Computed values

Crystal; System; Method; Remark; E_mix (reference: Al₂TeSe and Ga₂TeSe sheets of the same type) [meV/atom]
AlGa₅Te₃Se₃; two-dimensional crystal; LDA; doubtful: the cell and its end members may not have kept one structure; 6.807